Computed values

| crystal | space group | functional | remark | result |
|---|---|---|---|---|
| Al<sub>6</sub>Co<sub>5</sub>Pt | Cmmm, No. 65 | LDA | doubtful: it includes the strain energy of another functional's geometry | formation energy -0.70 eV per atom |
| ordered TiSi<sub>0.5</sub>Ge<sub>0.5</sub> | Pmmm, No. 47 | LDA | - | V/N 14.5 Å3/atom |